Calculated properties

Compound, Symmetry, Case, Method, Remark, Result
ZrTiN2, R-3m, -, vdW-DF-cx, doubtful: it includes the strain energy of another functional's geometry, heat of formation -1.95 eV/atom
MoSTe, No. 164, "neutral sulfur vacancy (VS), under -0.8% of biaxial strain in the (0001) plane (on the ordered crystal's own axes), 24-atom cell", DFT (LDA), -, largest on-site spin moment 0.000 μ_B
YTiGe, No. 129, -, DFT-PBEsol, -, density of states N(E) averaged over approximately EF ± 0.4 eV 1.049 states/eV per atom
ScInAl4N6, No. 8, "substitutional tin on the aluminum site (SnAl) (site 2 of 2), 1 in 12", DFT-PBEsol, -, lattice parameter along the a axis 5.677 Å; unit-cell parameter b 9.867 Å; c-axis lattice parameter 5.171 Å; average distance from the dopant site to its 4 nearest neighbors 2.076 Å; volume change per atom 3.055 %